Simulation summary

Q: What does HSE06 ΔSCF on r²SCAN+rVV10 geometries give for an F atom (in ClF, which has no bond to the surface; bonded to Cl) of reacted ClF3 (split into ClF2 (on La) and F (on La)) on (0001)-oriented hexagonal La2O3 with a hydroxylated surface carrying 10.0 OH sites per nm² (coverage 0.83 per nm²) (remark: its lab check passed, but had no case like this; one of several forms of this termination; the surface is metastable, as it has a lower form; other products may be lower; a little less sure, as it converged slowly)?
A: The binding energy Eb of the fluorine 1s level with respect to the vacuum level of the surface without adsorbates (calibrated to one measured line) is 688.62 eV.

Q: What does rev-vdW-DF2 give for an ordered monolayer of the alcohol C10H5F17O (R-OH → RO* + ½ H2, R = 1H,1H,2H,2H-perfluorodecyl) on bare Ni(111) substrate (3.21 molecules per nm², 1 per cell) (remark: this kind of calculation missed its lab check; such changes were mostly too negative)?
A: The work function shift ΔΦ on coating is -0.54 eV.